First-principles data

- product adduct in the gas-phase ligand-exchange reaction of MoO$_2$(C$_2$H$_5$)Br with Zn(C$_2$H$_5$)$_2$ to give MoO$_2$(C$_2$H$_5$)$_2$ and Zn(C$_2$H$_5$)Br, singlet: ωB97M-V//ωB97X-D3(BJ) (ωB97X-V for some structures) (remark: not checked against measurements) ΔH(298 K) relative to separated reactants -114.1 kJ mol⁻¹
- intermediate of the gas-phase ligand exchange Ta((CH3)3CN)(N(CH3)2)3 + BH3 → TaH((CH3)3CN)(N(CH3)2)2 + BH2N(CH3)2, singlet, with both the old and the new bonds: ωB97M-V//ωB97X-D3(BJ) (remark: not checked against measurements) ΔH(298 K) relative to separated reactants -189.4 kJ mol⁻¹
- gas-phase adduct of CuCl with HBr preceding protonolysis to CuBr and HCl, singlet: r2SCAN-D4//ωB97X-D3(BJ) (remark: not checked against measurements) ΔH(298 K) relative to separated reactants -103.2 kJ mol⁻¹
- gas-phase adduct of Sc(CH$_3$O)Br$_2$ with CH$_3$OH preceding protonolysis to Sc(CH$_3$O)$_2$Br and HBr, singlet: PW6B95-D3(BJ)//ωB97X-D3(BJ) (remark: not checked against measurements) ΔH(298 K) relative to separated reactants -119.5 kJ mol⁻¹
- the reactant complex of the gas-phase protolysis Ru(Me-amd)2(CO)2 + CH3OH → Ru(Me-amd)(CH3O)(CO)2 + HMe-amd, singlet; HMe-amd: N,N'-dimethylacetamidine, Me-amd: N,N'-dimethylacetamidinate: ωB97M-V//ωB97X-D3(BJ) (remark: not checked against measurements) ΔH(298 K) relative to separated reactants -27.6 kJ mol⁻¹
- initial complex [Ta(N(CH$_3$)$_2$)5, H] of the gas-phase abstraction channel giving Ta(CH$_3$NCH$_2$)(N(CH$_3$)$_2$)4 + H$_2$, doublet: PW6B95-D3(BJ)//ωB97X-D3(BJ) (remark: not checked against measurements) ΔH(298 K) relative to separated reactants -56.3 kJ mol⁻¹
- pre-reactive complex for gas-phase ligand exchange between RhHCl$_2$ and AlH$_3$ to form RhH$_2$Cl and AlH$_2$Cl, triplet: PBE0-D3(BJ)//ωB97X-D3(BJ) (remark: not checked against measurements) ΔH(298 K) relative to separated reactants -105.4 kJ mol⁻¹
- product adduct in the gas-phase ligand-exchange reaction of GaHF$_2$ with AlH$_3$ to give GaH$_2$F and AlH$_2$F, singlet: ωB97M-V//ωB97X-D3(BJ) (remark: not checked against measurements) ΔH(298 K) relative to separated reactants -281.1 kJ mol⁻¹
- gas-phase adduct of RhCl(CO) with SiHCl$_3$ preceding oxidative addition to form RhH(SiCl$_3$)Cl(CO), triplet: ωB97M-V//ωB97X-D3(BJ) (remark: not checked against measurements) ΔH(298 K) relative to separated reactants -43.2 kJ mol⁻¹
- intermediate of the gas-phase ligand exchange Sc(Me-amd)3 + BH3 → ScH(Me-amd)2 + BH2N(C(CH3)(NCH3))(CH3), singlet, with both the old and the new bonds; Me-amd: N,N'-dimethylacetamidinate: PBE0-D3(BJ)//ωB97X-D3(BJ) (remark: not checked against measurements) ΔH(298 K) relative to separated reactants -205.1 kJ mol⁻¹
- an intermediate of the gas-phase ligand exchange Ti(N(CH3)2)2Cl2 + BH3 → TiH(N(CH3)2)Cl2 + BH2N(CH3)2, singlet, with both the old and the new bonds: PW6B95-D3(BJ)//ωB97X-D3(BJ) (remark: not checked against measurements) ΔH(298 K) relative to separated reactants -175.2 kJ mol⁻¹
- reactant complex of the gas-phase ligand exchange Sc(acac)3 + BH3 → ScH(acac)2 + BH2OC(CH3)(CHC(CH3)(O)), singlet; acac: acetylacetonate: PW6B95-D3(BJ)//ωB97X-D3(BJ) (remark: not checked against measurements) ΔH(298 K) relative to separated reactants -65.3 kJ mol⁻¹
- gas-phase adduct of Ta(OH)$_2$I$_3$ with H$_2$O preceding protonolysis to Ta(OH)$_3$I$_2$ and HI, singlet: r2SCAN-D4//ωB97X-D3(BJ) (remark: not checked against measurements) ΔH(298 K) relative to separated reactants -56.8 kJ mol⁻¹
- product complex of the gas-phase silylation Cu(dmap)2 + SiHCl3 → Cu(SiCl3)(dmap) + Hdmap, doublet; Hdmap: 1-dimethylamino-2-propanol, dmap: 1-dimethylamino-2-propoxide: PBE0-D3(BJ)//ωB97X-D3(BJ) (remark: not checked against measurements) ΔH(298 K) relative to separated reactants -41.6 kJ mol⁻¹
- product adduct in the gas-phase ligand-exchange reaction of MoH$_2$(O)Cl$_2$ with AlH$_3$ to give MoH$_3$(O)Cl and AlH$_2$Cl, singlet: r2SCAN-D4//ωB97X-D3(BJ) (ωB97X-V for some structures) (remark: not checked against measurements) ΔH(298 K) relative to separated reactants -215.4 kJ mol⁻¹
- the reactant complex of the gas-phase protolysis WOF4 + HN(CH3)2 → WO(N(CH3)2)F3 + HF, singlet: PBE0-D3(BJ)//ωB97X-D3(BJ) (remark: not checked against measurements) ΔH(298 K) relative to separated reactants -115.3 kJ mol⁻¹
- intermediate species in the vapor-phase ligand exchange of VCl$_4$ with AlI$_3$ producing VCl$_3$I and AlClI$_2$, doublet, with both the old and the new bonds, off the path: PBE0-D3(BJ)//ωB97X-D3(BJ) (remark: not checked against measurements) ΔH(298 K) relative to separated reactants -47.9 kJ mol⁻¹
- complex of Ta(CH$_3$O)$_5$ with atomic chlorine that precedes the gas-phase abstraction yielding Ta(CH$_3$O)$_4$(HCHO) and HCl, doublet: ωB97M-V//ωB97X-D3(BJ) (remark: not checked against measurements) ΔH(298 K) relative to separated reactants -88.8 kJ mol⁻¹
- reactant complex of the gas-phase ligand exchange WOF4 + Al(N(CH3)2)3 → WO(N(CH3)2)F3 + Al(N(CH3)2)2F, singlet: ωB97M-V//ωB97X-D3(BJ) (remark: not checked against measurements) ΔH(298 K) relative to separated reactants -138.5 kJ mol⁻¹
- an intermediate of the gas-phase ligand exchange Sc(N(CH3)2)3 + Zn(C2H5)2 → Sc(N(CH3)2)2(C2H5) + Zn(N(CH3)2)(C2H5), singlet, with both the old and the new bonds: PBE0-D3(BJ)//ωB97X-D3(BJ) (remark: not checked against measurements) ΔH(298 K) relative to separated reactants -111.9 kJ mol⁻¹
- product complex of the gas-phase protolysis Rh(C2H4)2Cp + CH3SH → Rh(C2H4)2(CH3S) + CpH, singlet: PW6B95-D3(BJ)//ωB97X-D3(BJ) (remark: not checked against measurements) ΔH(298 K) relative to separated reactants 50.9 kJ mol⁻¹
- reactant complex of the gas-phase abstraction Co(tmeda)Cl2 + CH3 → Co(CH3N(CH2)CH2CH2N(CH3)CH3)Cl2 + CH4, triplet; tmeda: tetramethylethylenediamine: r2SCAN-D4//ωB97X-D3(BJ) (remark: not checked against measurements; spin-contaminated) ΔH(298 K) relative to separated reactants -69.5 kJ mol⁻¹
- reactant complex of the gas-phase oxidative addition Cu(hfac) + NH3 → CuH(hfac)(NH2), singlet; hfac: hexafluoroacetylacetonate: PW6B95-D3(BJ)//ωB97X-D3(BJ) (remark: not checked against measurements) ΔH(298 K) relative to separated reactants -126.2 kJ mol⁻¹
- product adduct in the gas-phase ligand-exchange reaction of InH$_2$F with AlH$_3$ to give InH$_3$ and AlH$_2$F, singlet: r2SCAN-D4//ωB97X-D3(BJ) (remark: not checked against measurements) ΔH(298 K) relative to separated reactants -224.4 kJ mol⁻¹
- product complex of the gas-phase silylation Co(tmeda)Cl2 + SiH2Cl2 → Co(SiHCl2)(tmeda)Cl + HCl, quartet; tmeda: tetramethylethylenediamine: ωB97M-V//ωB97X-D3(BJ) (remark: not checked against measurements) ΔH(298 K) relative to separated reactants 81.1 kJ mol⁻¹
- the reactant complex of the gas-phase insertion IrCl3 + SiF2 → Ir(SiClF2)Cl2, triplet: r2SCAN-D4//ωB97X-D3(BJ) (remark: not checked against measurements; strong spin-orbit coupling is left out) ΔH(298 K) relative to separated reactants -215.4 kJ mol⁻¹
- intermediate of the gas-phase ligand exchange TaH3Cp2 + AlH3 → TaH4Cp + AlH2Cp, singlet, with both the old and the new bonds: r2SCAN-D4//ωB97X-D3(BJ) (remark: not checked against measurements) ΔH(298 K) relative to separated reactants -15.6 kJ mol⁻¹
- the product complex of the gas-phase ligand exchange Co(tmeda)Cl2 + Al(C2H5)3 → Co(tmeda)(C2H5)Cl + Al(C2H5)2Cl, quartet; tmeda: tetramethylethylenediamine: ωB97M-V//ωB97X-D3(BJ) (remark: not checked against measurements) ΔH(298 K) relative to separated reactants -97.5 kJ mol⁻¹
- reactant complex of the gas-phase abstraction Ir(acac)3 + OH → Ir(CH3C(O)CHC(CH2)O)(acac)2 + H2O, doublet; acac: acetylacetonate: PW6B95-D3(BJ)//ωB97X-D3(BJ) (remark: not checked against measurements) ΔH(298 K) relative to separated reactants -44.5 kJ mol⁻¹
- post-reaction adduct of the vapor-phase protonolysis Al(N(CH$_3$)$_2$)3 + N$_2$H$_4$ → Al(N(CH$_3$)$_2$)2(NH$_2$NH) + HN(CH$_3$)$_2$, singlet: PBE0-D3(BJ)//ωB97X-D3(BJ) (remark: not checked against measurements) ΔH(298 K) relative to separated reactants -115.3 kJ mol⁻¹
- reactant complex of the gas-phase protolysis Rh(CH2CHCH2)3 + CH3C(O)OH → Rh(CH2CHCH2)2(CH3C(O)O) + CH3CHCH2, singlet: r2SCAN-D4//ωB97X-D3(BJ) (remark: not checked against measurements) ΔH(298 K) relative to separated reactants -29.8 kJ mol⁻¹
- pre-reactive complex for gas-phase ligand exchange between SnH$_3$(CH$_3$) and AlH$_3$ to form SnH$_4$ and AlH$_2$(CH$_3$), singlet: ωB97M-V//ωB97X-D3(BJ) (remark: not checked against measurements) ΔH(298 K) relative to separated reactants -32.8 kJ mol⁻¹